DFT results

formula; space group; case; functional; remark; result
Pd2Se3(010) surface; Pbcn, #60; 13.0-Å-thick slab; HSE06 hybrid DFT; doubtful: it includes the strain energy of another functional's geometry; surface energy 0.49 J/m2
L12 AgCu3; -; -; MS-B86bl; doubtful: it includes the strain energy of another functional's geometry; energy of formation 0.08 eV/atom
Zr3MoAl2N2(11-20) surface; P3m1, #156; 7.9-Å-thick slab; BEEF-vdW; doubtful: it includes the strain energy of another functional's geometry; surface energy 1.82 J/m2
MgHg4STeSe3; Pm, #6; -; PET-MAD-S 1.6 (machine-learned potential); -; energy of formation -0.44 eV/atom
Ga2PAs; Pca2_1, #29; -; DFT (PBEsol); -; volume 19.5 Å³/atom
Rb2MnF5; P4/mmm, #123; -; r2SCAN meta-GGA; -; "calculated widest gap near the Fermi level 1.650 eV; calculated gap between filled and empty levels 1.650 eV"
GaAl7Sb8; Cm; neutral Ga-on-Sb antisite (site 3 of 8), 32-atom cell; HSE06 hybrid DFT; -; "calculated widest gap near the Fermi level 1.192 eV; calculated gap between filled and empty levels 0.000 eV"
Pt3Ni4Al7; P4/mmm, #123; point defect Ga_Al (site 4 of 4), doped with 14.3% gallium; DFT (PBEsol); -; density of states within about 0.4 eV of the Fermi level 0.416 states/eV per atom
LaYAgAl(110) surface; P4mm, #99; 10.1-Å-thick slab; DFT-LDA; doubtful: it includes the strain energy of another functional's geometry; surface energy 1.11 J/m2
Hf3AlN2; P63/mmc; Zn substituting for Al, 1 in 8; r²SCAN+SOC; doubtful: it includes the strain energy of another functional's geometry; substitution energy 0.91 eV
MgCo6GaC2; Fm-3m, #225; point defect Va_Mg (q = 0), 40 atoms per supercell; r2SCAN meta-GGA; -; "density of states within about 0.4 eV of the Fermi level 0.767 states/eV per atom; spin polarisation near the Fermi level -24.82 %; net spin moment of the cell 21.87 μB; largest spin moment on one atom 1.038 μB"
VPt2SSe5; -; atomically thin sheet; r2SCAN meta-GGA; -; largest spin moment on one atom 1.257 μB
BaTa2O6; C2/m; (110) surface, 14.3 Å film; HISS+SOC; doubtful: it includes the strain energy of another functional's geometry; surface energy 0.72 J/m2
MgCu2SbS4; I-42m, #121; -; r2SCAN meta-GGA; -; density of states within about 0.4 eV of the Fermi level 0.310 states/eV per atom
Ti4Co7Ge6; Im-3m, #229; point defect Sc_Ti, on 1 of 8 sublattice sites; DFT (PBEsol); -; substitution energy -0.56 eV
Tl2VF6; Fm-3m, #225; point defect Va_V (q = 0), 36 atoms per supercell; DFT (PBEsol); -; "density of states within about 0.4 eV of the Fermi level 0.393 states/eV per atom; net spin moment of the cell 0.000 μB; largest spin moment on one atom 0.000 μB"
SrAg4Ge2; P2/m; neutral Ge vacancy, 28-atom cell, from the pure elements; SevenNet-l3i5 (machine-learned potential); -; defect formation energy 0.91 eV
Sn4SbP2(10-11) surface; R-3m, #166; 10.5-Å-thick slab; HISS; -; density of states within about 0.2 eV of the Fermi level 0.318 states/eV per atom
Ba3CaMg; Cmcm, #63; -; HSEsol; -; density of states within about 0.2 eV of the Fermi level 1.155 states/eV per atom
Fe2Ni3Al3; Amm2, #38; -; DFT-LDA; doubtful; "Poisson's ratio (Hill average) 0.383; longitudinal speed of sound in a polycrystal 6.157 km/s; transverse speed of sound in a polycrystal 2.678 km/s; elastic Debye temperature 404.4 K"
Ti3Co2Ga3(10-10) surface; P-62m, #189; 22.8-Å-thick slab; HSE06 hybrid DFT; doubtful: it includes the strain energy of another functional's geometry; surface energy 2.54 J/m2
α-nickel(II) molybdate; -; point defect Pt_Ni (site 2 of 2), on 1 of 4 sublattice sites; OFR2; -; "net spin moment of the cell 6 μB; largest spin moment on one atom 1.573 μB"
Rh4Zn3Sb; I4/mmm, #139; point defect Cd_Sb, on 1 of 4 sublattice sites; SevenNet-l3i5 (machine-learned potential); -; substitution energy 0.52 eV
KMgSbBr5Cl; P1, #1; -; DFT (PBEsol); -; "shear modulus (Hill average) 5.51 GPa; Young's modulus (Hill average) 14.55 GPa; highest zone-centre vibration of the computed cell 268.7 cm⁻¹; energy of mixing from KMgSbCl6 and KMgSbBr6 in the P312 structure -0.171 meV/atom; Poisson's ratio (Hill average) 0.320; longitudinal speed of sound in a polycrystal 2.463 km/s"